Within r2SCAN meta-GGA, Na3Y3ZrS8 [R-3m] is found to have a principal EFG component Vzz at the Zr site of 0.82 ×10²¹ V/m², a η of the EFG at Zr of 0.00, a magnitude of the Zr quadrupole coupling constant of 3.47 MHz and a highest ν_NQR(Zr) of 1.04 MHz.
Within HSE06 hybrid DFT, Na2LiInBr4 [No. 63] is found to have a calculated bandgap energy of 4.22 eV.
Within r2SCAN+rVV10, Ta2BSe2 [No. 166] (remark: metallic, and in good metals electrons carry most of the heat) is found to have a bulk modulus divided by modulus of rigidity of 1.56, a longitudinal elastic wave velocity (vl) of 3.55 km/s, a shear wave velocity of 2.09 km/s, a Debye velocity of 2.32 km/s, a T_Debye of 264 K and a minimum lattice thermal conductivity κ_min of 0.63 W/m·K.
SrVSi2O6 [No. 15] was studied in HSE06 hybrid DFT, where its calculated bandgap energy equals 3.48 eV.
Within r2SCAN meta-GGA, TiMnC [No. 189] is found to have a mean atomic volume of 9.6 Å3/atom.
Li3At2Cl [No. 44] was studied in r2SCAN+rVV10, where its Li–Cl nearest-neighbor distance equals 2.35 Å and its Li–At nearest-neighbor distance equals 2.82 Å.
Tl2CuRhF6 [Fm-3m] was studied in r2SCAN meta-GGA, where its n(Rh 4d) per atom summed over filled states equals 7.3, its normalized first moment of the occupied Rh 4d projected density of states about the VBM equals -2.39 eV, its n(F 2p) per atom summed over filled states equals 5.6 and its normalized first moment of the occupied F 2p projected density of states about the VBM equals -5.47 eV.
Within r2SCAN+rVV10, KNpCl6 [No. 163] is found to have a magnitude of ms(Np) with SOC of 1.92 Bohr magnetons.